Crystal  Theory  Remark  Result
Cl_O in amorphous In-Ga oxide (In:Ga = 3:1)  DD-PBE0  a learned potential made the glass; not checked against measurements  standard deviation over sites of the reaction energy of filling the O vacancy (from ½Cl2, charge +2 when empty and +1 when filled, Fermi level at the conduction band minimum) 0.61 eV
F_O defect in a-In-Ga-Zn-O with a cation ratio of In:Ga:Zn = 10:1:1  HISS  a learned potential made the glass; not checked against measurements  standard deviation over sites of the reaction energy of filling the O vacancy (from ½F2, charge +2 when empty and +1 when filled, Fermi level at the conduction band minimum) 0.30 eV
Cl_O defect in a-In-Ga-Zn-O with a cation ratio of In:Ga:Zn = 1:1:2  HISS  a learned potential made the glass; not checked against measurements  standard deviation over sites of the reaction energy of filling the O vacancy (from ½Cl2, charge +2 when empty and +1 when filled, Fermi level at the conduction band minimum) 0.90 eV
N_O in amorphous Ga-Zn oxide (Ga:Zn = 5:1)  DFT-r2SCAN  a learned potential made the glass; not checked against measurements, and a related check on crystals missed; the sites that gave a value needn't be typical  standard deviation over sites of the reaction energy of filling the O vacancy (from ½N2, charge +2 when empty and -1 when filled, Fermi level at the conduction band minimum) 0.68 eV
Cl on O's site in amorphous InGaZnO4  DFT-r2SCAN  a learned potential made the glass; not checked against measurements  standard deviation over sites of the reaction energy of filling the O vacancy (from ½Cl2, charge 0 when empty and +1 when filled, Fermi level at the conduction band minimum) 0.63 eV